Calculated properties

We ran LAK on r2SCAN geometries on an H atom (neighbours Zn at 1.63 Å (which has 4 O), In at 1.84 Å (4 O); nearest O at 2.54 and 2.59 Å) at an O vacancy with one H 2.6 Å away (charge -1; as H on metal; the missing O was bonded to 2 In and 1 Zn; the metals nearest to the vacant site are Zn at 1.7 Å, In at 1.7 Å, In at 1.9 Å, In at 3.2 Å and Zn at 3.7 Å) in amorphous In-Zn oxide (In:Zn = 1:2) (remark: such values missed their lab check, which had only other elements; a learned potential made the glass; metals trap two of the electrons, and in HSE06 such forms are almost never as stable as charge +1) and found that its ²H NMR quadrupolar coupling parameter C_Q is 0.060 MHz and its asymmetry parameter of the nuclear quadrupole interaction is 0.51.

We ran r2SCAN+rVV10//rev-vdW-DF2 on the reaction Ti(N(CH3)2)2Cl2* + H* → Ti(N(CH3)2)Cl2* + HN(CH3)2* on Si/Ti-terminated C54-TiSi2(131) (axes a < b < c) (remark: the same calculation in rev-vdW-DF2 missed its lab check) and found that its activation barrier with respect to the separately adsorbed reactants is 1.39 eV.

We ran r2SCAN+rVV10 on the band of the Si-N stretch of NH2 bonded to Hf and Si (4 modes per cell) at the reacting site after the step N-H* + Hf(OMe)4 → N-Hf(OMe)3* + MeOH on β-Si₃N₄(0001) functionalized with NH₂ at 6.0/nm² and NH at 6.0/nm² (1.5 nm² supercell) (remark: the product may have lower forms) and found that its average length of the stretching bonds is 1.748 Å, its Cartesian spring constant between the bonded atoms along the internuclear axis is 17.7 eV/Å² and its portion of the band attributable to the stated motion is 60 %.

We ran HSE06-D3(BJ) on the band of the Si-O stretch of OH bonded to Si (mixed with the bend of OH bonded to Si; motion of the slab's own bonds; 8 modes per cell) at the reacting site before the step O-H* + HfI4 → O-HfI3* + HI on (101) surface of α-cristobalite SiO₂ with 4.9 Q³ silanols/nm² (1.6 nm² supercell) (remark: such values missed their lab check in r2SCAN+rVV10) and found that its intensity-weighted centroid of the harmonic frequencies is 928 cm-1.

We ran r2SCAN+rVV10 on the reaction SiH3* → SiH2* + H* (decomposition of an adsorbed fragment; the group's H moves to a surface In atom that is two bonds from its site, and its Si atom bonds to a surface As atom that is bonded to its site) at two bonded surface atoms (In-SiH3 and As-H) on otherwise uncovered (110) surface of InAs (surface cell area 1.57 nm²) and found that its formed H-In bond length in the final state (FS) is 1.73 Å and its formed Si-As bond length in the final state (FS) is 2.37 Å.

When a SnSSe (S-Sn-Se from the bottom) on SnSe₂ bilayer midway between AbC AcB and AbC BaC stacking (anion positions in capital letters, lowest plane first, strained to remove the lattice mismatch) is calculated with optB86b-vdW (remark: not checked against measurements), the electrostatic potential offset between vacuum plateaus (top minus bottom) is 225.6 mV.

When Mg-doped AlAs (F-43m, 6.25% of Al sites substituted, 1.4×10²¹ cm⁻³) (non-SOC calculation, ordered array of neutral impurities, host at its undoped r2SCAN lattice constants) is calculated with LAK on r2SCAN geometries (remark: the same calculation in HSE06 missed its lab check), the calculated shift in bandgap energy from the undoped to the doped crystal (host-like band edges) is -0.028 eV.

We ran PBEsol on HSE06 geometries on a C atom occupying an O lattice site next to a Sc atom occupying a Hf lattice site in ordered Hf₀.₅Zr₀.₅O₂ (Pc) (polar orthorhombic phase, Hf and Zr in alternate (001) planes, charge +2, spin 1/2, on the O site with 1 Hf and 2 Zr at a mean 2.11 Å, about C1 symmetry, nucleus: Sc with 6 O at 2.04 to 2.17 Å and 1 C at 2.26 Å, part of the defect, 2.26 Å from the atom with the most spin) and found that its site spin magnetisation (Voronoi-cell integration) is 0.088 electrons.

When 4H-SiC (space group P6₃mc) in which Pb replaces 2.78% of the C atoms (1.3×10²¹ cm⁻³) (neutral dopant in a periodic supercell, hexagonal site with 4 Si neighbors, undoped r2SCAN lattice parameters, 3m site symmetry, without SOC) is calculated with HSE06 on r2SCAN geometries (remark: not checked against measurements; another form is close in energy, and other methods may prefer it), the CB group velocity divided by that of the pristine host, corrected for supercell folding and taken at the level one electron per impurity atom would reach is 0.98, the spectral weight retained by the unfolded CB at the energy that one electron per dopant would fill it to is 76 %, the Pb character of the conduction band at the Fermi level corresponding to one electron per dopant is 4.9 % and the wavefunction weight of the undoped conduction band on the replaced atom, at the nominal Fermi level for one electron per impurity atom is 0.7 %.

When the gas-phase ligand exchange B(CH2CH3)(CH3)2 + Zn(C2H5)2 → B(CH2CH3)2(CH3) + Zn(C2H5)(CH3) is calculated with PW6B95-D3(BJ)//ωB97X-D3(BJ) (remark: not checked against measurements), the singlet TS enthalpy at 298 K with respect to the isolated reactants (step 2 of 2) is 5.1 kJ mol⁻¹.

When the bcc-Mo Σ17(530)[001] STGB (solute: Ag) (substituted for Mo, areal solute concentration 3.46 atoms/nm²) is calculated with LAK + Landauer transport (remark: the same calculation in r2SCAN missed its lab check on pure metals' clean boundaries; may not be converged), the change in specific resistance relative to the clean grain boundary is 0.057 fΩ m², the area-normalized resistance is 0.993 fΩ m², the average reflection probability R is 53.5 % and the area-normalized Landauer conductance is 0.5382 ×10¹⁵ S/m².

When the gas-phase dissociation MgCp(OtBu) → MgCp + OtBu is calculated with PBE0-D3(BJ)//ωB97X-D3(BJ) (remark: not checked against measurements), the BDE at 0 K is 3.90 eV.

When the aqueous cleavage of the Si-Br bond of SiH2(SiH3)-Br (a cluster model of silicon after a halogen's etch) by HF (3 further explicit waters, etchant at 1 mol/L, associative path) is calculated with r2SCAN-D4/SMD//B3LYP-D4 (remark: this method missed its lab check; no saddle was found, so a constrained structure stands in for it), the free energy of the second transition state (Si–Br bond breaking) relative to the isolated reactants at 25 °C is 2.1 kJ mol⁻¹.

We ran ωB97M-V/SMD//B3LYP-D4 on SiF₃–OSi(OH)₃ + H₃O⁺(aq) (Si–O acid hydrolysis, SiO₂ cluster model) (associative attack at 1 molar etchant, with 4 more water molecules included explicitly) (remark: this method missed its lab check; probably too high, as the hydronium must stay beside the bond) and found that its maximum Gibbs energy rise from the reactants or any minimum to a later transition state at 25 °C is 50.9 kJ mol⁻¹, its common logarithm of the transition-state theory (TST) rate per bond per second in 1 molar etchant at 25 °C is 3.9 and its Eyring log(k2/M⁻¹ s⁻¹) per bond at 25 °C and infinite dilution is 3.9.

We ran PBE0-D3(BJ)//ωB97X-D3(BJ) on the gas-phase abstraction Rh(MeCp)(chd) + Br → Rh(cyclo[CH2CHCHCHCHCH])(MeCp) + HBr (chd: 1,3-cyclohexadiene) (remark: the same calculation in ωB97M-V missed its lab check on activation energies; the saddle lies below the separated products) and found that its activation enthalpy at 298 K relative to the separated reactants on the doublet surface is -41.9 kJ mol⁻¹.

When a substitutional Nb atom in the topmost atomic layer of the stepped Rh(211) surface is calculated with BEEF-vdW on rescaled rev-vdW-DF2 geometries (remark: the same calculation in rev-vdW-DF2 missed its lab check on pure metals), the E_sub (Nb replacing Rh, solid Nb and Rh as references) is -1.18 eV and the E_segr from a like site at 4.5 Å depth to this site (negative if exothermic) is 0.49 eV.

When C on O's site with added F near the interface of amorphous SiO2 on amorphous InGaZnO4 (model 2) (3.7 Å into the amorphous InGaZnO4 from interface 1) is calculated with HISS (remark: one site in one model; one charge is only metastable; includes a wider rearrangement of the stack; an unsure charge correction; the same calculation in HSE06 missed its lab check), the (+5/+4) charge transition level above the VBM of amorphous InGaZnO₄ is 5.53 eV.

We ran DFT (r2SCAN) on a Ge dangling bond (backed by two Ge and one Si) with N in place of the Ge near the interface of SiO2 on relaxed Si0.25Ge0.75(001) (at a depth of 0.5 Å in the Si₀.₂₅Ge₀.₇₅ from interface 2) (remark: one site in one model; shallow levels aren't counted) and found that its stable charge from the valence band maximum to the conduction band minimum of Si₀.₂₅Ge₀.₇₅ is 0.00 e.

When an In atom (bonded to 5 O; 3.49 Å from the defect) at an O vacancy with one H 4.2 Å away (charge +1; as H on metal; the missing O was bonded to 3 In and 1 Zn; the metals nearest to the vacant site are In at 2.0 Å, In at 2.3 Å, In at 2.5 Å, Zn at 2.6 Å and Zn at 2.6 Å) in amorphous In-Zn-O with In:Zn = 1:1 is calculated with DFT (r2SCAN) (remark: not checked against measurements; a learned potential made the glass; without the cell's charged background, about 0.2 eV higher per unit of positive charge; with the core hole its sign may differ), the ΔEB(In 1s, initial state) with respect to the pristine-film In average is 0.13 eV and the defect-induced initial-state shift in the In 1s binding energy of the same atom is -0.19 eV.

When the band of the O-H stretch of hydrogen-bonded OH bonded to Ga and In (one mode per cell) at the reacting site before the step O-ZrCl3* + H2O → O-ZrCl2(OH)* + HCl (earlier: ZrCl4 binds at O-H and loses Cl as HCl) on InGaZnO₄ (amorphous, surface OH: 6.9 nm⁻²) (1.2 nm² supercell) is calculated with DFT (PBEsol) (remark: not checked against measurements; one small patch, and a learned potential made the glass; other bonds also changed, which the equation doesn't show), the surface-normal component of the infrared intensity per cell is 14 km/mol.

When vacancy-mediated La diffusion in NbB₂ (P6/mmm) (Nb-site substitutional–vacancy pair, vacancy also on the Nb site) is calculated with RPBE on r2SCAN geometries (remark: not checked against measurements; activation energies built on it missed their lab check), the in-plane migration barrier, (001) plane is 5.56 eV, the upper-bound activation energy for migration in three dimensions is 8.91 eV and the highest saddle-point energy for solute jumps, relative to the most stable solute–vacancy pair is 3.59 eV.

We ran LAK ΔSCF on r2SCAN geometries on a Zn atom (with a share of the trapped electrons; neighbours O at 2.06, 2.09 and 2.10 Å; nearest metal Ga at 2.41 Å; 1.31 Å from the defect) at an O vacancy (charge 0; the missing O was bonded to 2 Ga and 1 Zn; nearest metals Zn at 1.3 Å, Ga at 1.6 Å, Ga at 2.8 Å, Ga at 3.2 Å and Ga at 3.5 Å) in amorphous Ga-Zn-O with Ga:Zn = 2:1 (remark: not checked against measurements; a learned potential made the glass; includes a lasting rearrangement of the glass) and found that its EB(Zn 2p) − ⟨EB(Zn 2p, defect-free film)⟩ is 0.66 eV.

We ran optB88-vdW//rev-vdW-DF2 on surface-bound Ni(PF₃)₄ on aluminum-terminated NiAl(100) (remark: the same calculation in rev-vdW-DF2 missed its lab check on binding energies; some starts fell apart, so it may be short-lived) and found that its ΔG of adsorption at 200 °C and a pressure of 10 Pa, harmonic adsorbate model is 0.71 eV, its ΔG of adsorption at 300 °C and a pressure of 10 Pa, harmonic adsorbate model is 0.97 eV and its ΔG of adsorption at 400 °C and a pressure of 10 Pa, harmonic adsorbate model is 1.23 eV.

We ran DFT (r2SCAN) on GaSb (F-43m) with Si on 6.25% of the Ga sites (1.1×10²¹ cm⁻³) (periodic array of neutral dopants, at the undoped r2SCAN+rVV10 lattice, no spin-orbit coupling) (remark: the same calculation in HSE06 missed its lab check; the sampled k-points may miss some valleys) and found that its shift of the absorption edge to higher energy in the dopant-free host with the same number of extra electrons in jellium is 0.699 eV, its electron optical mass in the jellium-doped pure host at equal carrier density is 0.204 mₑ and its unscreened ωp of the jellium-compensated pristine host at equal electron concentration is 2.73 eV.